| Formula | Space group | Case | Theory | Result |
|---|---|---|---|---|
| HgMg3S2Te2 | R3m, #160 | - | HSE06 | computed minimum direct band gap 1.038 eV; hole eff. mass (directional harmonic avg.) 0.279 m_0 |
| Mg4AuGa | I422, #97 | - | r²SCAN | lowest Γ-point phonon frequency excluding acoustic modes (imaginary reported as negative) 94.07 1/cm |
| AlCu | P6/mmm, #191 | uniaxially strained by +2.4% along [1-100], zero transverse strain | r²SCAN | density of electronic states g(E) within roughly 0.2 eV on either side of the Fermi level 0.290 states/eV per atom; axial stress under uniaxial loading (tensile positive) 4.557 GPa |
| RuAl7 | P4/mmm, #123 | - | r²SCAN | D_calc 3.995 g/cc; mean NN distance 2.715 Å; cell parameter a 3.899 Å; lattice constant c 7.928 Å; average distance from the Ru site to its 12 nearest neighbors 2.720 Å |